r2SCAN on HSE06 geometries gives a Se-for-O substitution in α-quartz silica (charge +1, spin 1/2, about C1 symmetry, nucleus: O with 2 Si at 1.60 to 1.63 Å, 2.96 Å from the atom with the most spin) a C$_{Q}$(¹⁷O) of -4.77 MHz and a spin density integrated over the atom's Voronoi cell of 0.029 electrons.
HSE predicts that Al on Hf's site in monoclinic HfO2 (space group P21/c) (charge +1, spin 1, about C1 symmetry, nucleus: O with 3 Hf at 2.03 to 2.18 Å, 2.71 Å from the atom with the most spin) (remark: a lower, rearranged state exists; the sign means little, as η is near 1) has a C$_{Q}$(¹⁷O) of 1.28 MHz and a η$_{EFG}$ of 0.99.